Computed values

| formula | case | functional | remark | calculated band gap (counting any defect levels) [eV] |
|---|---|---|---|---|
| Mg-Ta co-doped Pbcn Hf0.5Zr0.5O2 (6.25 cat.% Mg, 12.5 cat.% Ta) | cell and ions relaxed to zero stress, single Hf13Zr13Ta4Mg2O64 SQS cell | HSE06 on r2SCAN+rVV10 geometries | not checked against measurements | 5.3 |